First-principles data

With PBEsol+DMFT, we obtain for monoclinic IrNiPd3 in Cm a max. long-lived d moment (PM state) of 0.299 μ_B, a largest instantaneous d-shell magnetic moment of 1.053 μ_B and a quasiparticle mass enhancement of 1.335.

Calculations on C2N2O3 in Pnma with rVV10 yield an enthalpy of formation of 0.38 eV/atom.

With DFT-PBEsol, we obtain for LaPd2 in Fd-3m (remark: doubtful: two programs disagree under PBEsol) a density of states N(E) averaged over approximately E_F ± 0.2 eV of 0.485 states/eV per atom.

Calculations on Sc3HfCo4 in Pmmm with MACE-MPA-0 (machine-learned potential) yield a volume per atom of 15.3 Å3/atom.

With BLYP+D3, we obtain for CsRbLi2SSe in Amm2 a theoretical minimum direct energy gap of 1.934 eV.

With rVV10, we obtain for monoclinic SbSe2 in C2/m a theoretical minimum direct energy gap of 0.597 eV.

Calculations on tetragonal BCaNPd in P4/nmm with DFT-HSE06 yield an enthalpy of formation of -1.00 eV/atom.

Calculations on Ce2PdIn8 in P4/mmm (+3% uniaxial strain along [100]) with DFT-r2SCAN yield a magnetization M of 0.19 μB/atom.